Simulation summary

| Formula | Case | Method | Remark | Energy difference between final and initial states, E_f − Ei [eV] |
|---|---|---|---|---|
| oxygen vacancy (V_O) close to the interface between amorphous SiO₂ and amorphous InGaZnO₄ | 3.1 Å into the amorphous InGaZnO4 from interface 2, total charge +2, reaction: H in the O vacancy + H on a nearby anion → the vacancy + H2 | r²SCAN | one path at one site in one model; the H2 is bound to the site; the end is hardly a minimum; the reactants have a lower arrangement; not checked against measurements | 0.94 |
| regular Hf-O bond near the a-HfO₂/a-SiO₂ interface | 2.1 Å into the amorphous HfO2 from interface 1, total charge 0, reaction: among the atoms of Hf-O + NH3, a step that breaks Hf-O, Hf-O, Hf-O, Hf-O, Hf-O, Hf-O, Hf-O and N-H and forms Hf-O, Hf-N, Hf-O and O-H | r2SCAN+rVV10 | one path at one site in one model; an end point may not be fully relaxed; not checked against measurements | 2.52 |
| gallium dangling bond back-bonded to three arsenic atoms near the interface of HfO₂ with the (110) surface of GaAs | 1.0 Å into the GaAs from interface 2, the lower (110) face of GaAs against HfO2, total charge 0, reaction: Ga• + HF → Ga-F + H | HSE | one path at one site in one model; the released atom ends up bonded, not free; not checked against measurements | -0.83 |
| regular Zn-O bond near the a-HfO₂/a-InGaZnO₄ interface | 0.4 Å into the amorphous HfO2 from interface 1, total charge 0, reaction: among the atoms of Zn-O + HF, a step that breaks Ga-O, Ga-O, Zn-O, Zn-O, O-H, Hf-O and Hf-O and forms Zn-O, O-H and Hf-O | HSE | one path at one site in one model; not checked against measurements | -0.25 |
| near-interface Si dangling bond with two O and one Si back-bonds at SiO₂ on Si(110) | 1.4 Å into the amorphous SiO2 from interface 1, total charge 0, reaction: Si-H → bare Si + H in a nearby bond | HISS | one path at one site in one model; the bonds that change differ from those named; the same calculation in HSE06 missed its lab check | 2.63 |
| near-interface C dangling bond with three Si neighbours in SiO₂ on the polar 4H-SiC surfaces | 0.8 Å into the 4H-SiC from interface 2, the C face, (000-1), of 4H-SiC against SiO2, total charge 0, reaction: C-H + HF → C-F + H2 | HSE | one path at one site in one model; not checked against measurements | 2.20 |
| regular Al-O bond near the interface of Al2O3 on GaN(0001) | 1.6 Å into the amorphous Al2O3 from interface 1, the Ga face, (0001), of GaN against Al2O3, total charge 0, reaction: Al-O + H2O → Al-OH + H-O | HSE | one path at one site in one model; the bonds that change differ from those named; not checked against measurements | 0.51 |
| regular Si–Si bond near the Si(001)/Si₄O₅N₂ interface | 1.0 Å into the Si from interface 1, total charge 0, reaction: among the atoms of Si-Si + HCl, a step that breaks Si-Si and Cl-H and forms Si-H, Si-Cl and Si-H | r²SCAN | one path at one site in one model; not checked against measurements | 0.24 |